DFT results

We ran PBEsol on HSE06 geometries on a pair made of Na incorporated on the Zn sublattice and Li incorporated on the Zn sublattice in zinc oxide (charge -1, spin 1/2, about C1 symmetry, nucleus: Zn with 4 O at 1.95 to 1.99 Å, 4.7 Å from the atom with the most spin) and found that its quadrupole coupling eQVzz/h of ⁶⁷Zn is -5.29 MHz and its net spin on the atom (in its Voronoi cell) is 0.009 electrons.